DFT results

When FeS (α, P-62c) is measured, the formation enthalpy is -95.06 kJ/mol (298.15 K).
Task: estimate the DFT-r2SCAN result for mackinawite (ferrous sulfide) (no spin).
Answer: heat of formation -0.31 eV per atom

Q: What does a learned potential, harmonic, on a structure that the potential relaxed and DFT didn't give for Gd2IrPtH4 (Amm2) (element: H)?
A: The lowest Γ-point optical phonon frequency from a machine-learned potential (negative if imaginary) is 89 cm-1, the ω_max(Γ) (MLIP, no LO-TO splitting) is 1820 cm-1, the lowest vibrational wavenumber among modes that double the unit cell (machine-learned force field, negative when imaginary) is 49 cm-1, the largest imaginary phonon frequency from a machine-learning potential (given as negative, 0 if none) is 0 cm-1, the phonon ω_max (MLIP) is 1828 cm-1 and the ⟨ω_ph⟩ (ML potential) is 651 cm-1.

Task: estimate the DFT-r2SCAN result for PbHgSeCl2 (Cmcm, No. 63).
Answer: mass per unit volume 6.80 g/cm³, energy relative to competing phases 42 meV per atom and cohesive energy per atom 2.58 eV per atom

Q: What does DFT-r2SCAN give for Ta3NiH4 (P4/mmm, No. 123)?
A: The average volume per atom is 9.3 Å³ per atom.

Task: estimate the DFT-r2SCAN result for Hf3HgB4 (P-6m2).
Answer: mass per unit volume 12.72 g/cm³, energy relative to competing phases -11 meV per atom, cohesive energy per atom 6.38 eV per atom and total density of states (TDOS) at E_F 0.23 per eV per atom

Task: estimate the Boltzmann equation in r²SCAN result for LiBiMgO4 (Imma, No. 74) (temperature: 300).
Answer: average κ_L at 300 K (BTE, r2SCAN) 9.16 W/mK

Q: What does DFT-r2SCAN give for HfHgBi (P4/nmm)?
A: The average volume per atom is 25.2 Å³ per atom.

Q: What does DFT-r2SCAN give for NaZnN (P4_2/mmc, No. 131)?
A: The calculated E_g is 0.00 eV.

Task: estimate the r²SCAN+rVV10 result for Li2ZnSb (F-43m, No. 216).
Answer: α_sol (flat surface) 43 %, −ε′/ε″ (555 nm) 0.68, 555 nm reflectivity 60 %, visible light transmittance of a film 10 nm thick 35 %, reflectance contrast between polarisations at 555 nm 0 points and principal plasma energy ratio ħω_p,mid/ħω_p,max 1

Task: estimate the DFT-HSE06 result for Li4Mn2CuAs3 (P6_3/mmc, No. 194).
Answer: calculated smallest direct band-gap energy E_g,dir 1.49 eV

Q: What does r²SCAN+U give for LiCo2AlO4 (Pmn2_1, No. 31)?
A: The average volume per atom is 11.0 Å³ per atom.

Q: What does phonons alone in PBEsol, at 300 K give for KPtC6Sb2 (P3m1, No. 156)?
A: The 300 K mean free path of conduction electrons is 17.8 nm.